First-principles data

r2SCAN-D4//ωB97X-D3(BJ) predicts that the gas-phase dissociative ionization e⁻ + TaF4(NHMe) → TaF4 + NHMe⁺ (rearranged) + 2 e⁻ (remark: not checked against measurements) has a minimum energy thermochemically required for the reaction at 0 K of 10.08 eV.
r2SCAN-D4//ωB97X-D3(BJ) predicts that S-atom loss on electron ionization of gaseous CS2 (products: CS⁺ + S + 2 e⁻) (remark: not checked against measurements) has a minimum energy thermochemically required for the reaction at 0 K of 16.24 eV.
CCSD(T)//ωB97X-D3(BJ) gives the gas-phase dissociative ionization e⁻ + C2H3 → C2H2 + H⁺ + 2 e⁻ (parent molecule: vinyl radical) (remark: not checked against measurements) a minimum energy thermochemically required for the reaction at 0 K of 15.10 eV.
CCSD(T)//ωB97X-D3(BJ) gives the gas-phase ion-pair formation e⁻ + Te(NMe2) → Te⁻ + NMe2⁺ + e⁻ (remark: not checked against measurements; a ground state's spin is unsure; the ion is taken intact, though it has a lower isomer) a minimum energy thermochemically required for the reaction at 0 K of 8.92 eV.
ωB97M-V//ωB97X-D3(BJ) gives the gas-phase ion-pair dissociation e⁻ + S(O)H → SO⁺ + H⁻ + e⁻ (remark: not checked against measurements) a minimum energy thermochemically required for the reaction at 0 K of 12.04 eV.
r2SCAN-D4//ωB97X-D3(BJ) predicts that the gas-phase ion-pair dissociation e⁻ + SnF2Br2 → SnF2Br⁺ + Br⁻ + e⁻ (remark: not checked against measurements) has a minimum energy thermochemically required for the reaction at 0 K of 9.03 eV.
B2GP-PLYP-D3(BJ)//ωB97X-D3(BJ) predicts that Cl-atom loss on electron ionization of gaseous SnCl(NH2)3 (products: Sn(NH2)3⁺ + Cl + 2 e⁻) (remark: not checked against measurements; a structure keeps a stray imaginary mode) has a minimum energy thermochemically required for the reaction at 0 K of 10.45 eV.
B2GP-PLYP-D3(BJ)//ωB97X-D3(BJ) predicts that the gas-phase ion-pair formation e⁻ + WOBr4 → WBr4⁺ + O⁻ + e⁻ (remark: not checked against measurements) has a minimum energy thermochemically required for the reaction at 0 K of 12.43 eV.
PBE0-D3(BJ)//ωB97X-D3(BJ) predicts that the gas-phase dissociative ionization e⁻ + SnMeCl → SnCl⁺ + CH3 + 2 e⁻ (remark: not checked against measurements) has a minimum energy thermochemically required for the reaction at 0 K of 9.51 eV.
PBE0-D3(BJ)//ωB97X-D3(BJ) gives the gas-phase dissociative ionization e⁻ + MoCl5(NHMe) → MoCl5⁺ + NHMe + 2 e⁻ (remark: not checked against measurements) a minimum energy thermochemically required for the reaction at 0 K of 10.57 eV.
CCSD(T)//ωB97X-D3(BJ) gives the reaction HfO2(g) + e⁻ → HfO⁻(g) + O(g) (remark: not checked against measurements) a minimum energy thermochemically required for the reaction at 0 K of 4.73 eV.
ωB97M-V//ωB97X-D3(BJ) predicts that the ionizing collision of an electron with a free C2F molecule producing CF + C⁺ + 2e (parent molecule: fluoroethynyl radical) (remark: not checked against measurements) has a minimum energy thermochemically required for the reaction at 0 K of 16.57 eV.
PBE0-D3(BJ)//ωB97X-D3(BJ) predicts that the gas-phase ion-pair dissociation e⁻ + SiF2ClI → SiF2Cl⁺ + I⁻ + e⁻ (remark: not checked against measurements) has a minimum energy thermochemically required for the reaction at 0 K of 8.96 eV.
B2GP-PLYP-D3(BJ)//ωB97X-D3(BJ) gives the gas-phase dissociative electron attachment e⁻ + MoO2Cl2(NHMe2) → MoO2Cl2⁻ + HNMe2 (remark: not checked against measurements) a minimum energy thermochemically required for the reaction at 0 K of -1.36 eV.
CCSD(T)//ωB97X-D3(BJ) gives the gas-phase ion-pair formation e⁻ + SiH3(dmae) → SiH3⁻ + dmae⁺ (rearranged) + e⁻ (dmae: 2-dimethylaminoethoxo) (remark: not checked against measurements) a minimum energy thermochemically required for the reaction at 0 K of 8.17 eV.
B2GP-PLYP-D3(BJ)//ωB97X-D3(BJ) predicts that the EI fragmentation Mn(CO)5 + e⁻ → [CO]⁺ + Mn(CO)4 + 2e⁻ (gas phase) (remark: not checked against measurements; the double hybrid and the other functionals disagree; a ground state's spin is unsure; spin-contaminated) has a minimum energy thermochemically required for the reaction at 0 K of 16.80 eV.
ωB97M-V//ωB97X-D3(BJ) gives the electron-impact fragmentation of Pt(OH)2 gas into the positive ion Pt(OH)⁺ and the negative ion OH⁻ (remark: not checked against measurements; a ground state's spin is unsure) a minimum energy thermochemically required for the reaction at 0 K of 10.86 eV.
B2GP-PLYP-D3(BJ)//ωB97X-D3(BJ) gives the gas-phase dissociative electron attachment e⁻ + SbCl3(OH2) → SbCl2(OH2)⁻ (as loosely held pieces) + Cl (remark: not checked against measurements; a ground state's spin is unsure) a minimum energy thermochemically required for the reaction at 0 K of 1.37 eV.
PBE0-D3(BJ)//ωB97X-D3(BJ) gives the gas-phase dissociative electron attachment e⁻ + IrO2I2 → IrO2I + I⁻ (remark: not checked against measurements) a minimum energy thermochemically required for the reaction at 0 K of -2.23 eV.
ωB97M-V//ωB97X-D3(BJ) predicts that the gas-phase ion-pair formation e⁻ + Pt(MeCp)Me2 → PtMe2⁺ + MeCp⁻ + e⁻ (remark: not checked against measurements) has a minimum energy thermochemically required for the reaction at 0 K of 9.04 eV.
B2GP-PLYP-D3(BJ)//ωB97X-D3(BJ) predicts that the gas-phase dissociative ionization e⁻ + B(OiPr)3 → B(OiPr)2 + OiPr⁺ (rearranged) + 2 e⁻ (remark: not checked against measurements) has a minimum energy thermochemically required for the reaction at 0 K of 11.42 eV.
r2SCAN-D4//ωB97X-D3(BJ) gives the gas-phase dissociative ionization e⁻ + TiF(NMe2) → TiF⁺ + NMe2 + 2 e⁻ (remark: not checked against measurements) a minimum energy thermochemically required for the reaction at 0 K of 10.62 eV.
B2GP-PLYP-D3(BJ)//ωB97X-D3(BJ) predicts that the gas-phase ion-pair dissociation e⁻ + SnCl2Br2 → SnClBr2⁺ + Cl⁻ + e⁻ (remark: not checked against measurements) has a minimum energy thermochemically required for the reaction at 0 K of 8.29 eV.
CCSD(T)//ωB97X-D3(BJ) predicts that the dissociation of an isolated TeO2 molecule into TeO and O⁻ upon capture of a free electron (remark: not checked against measurements) has a minimum energy thermochemically required for the reaction at 0 K of 2.52 eV.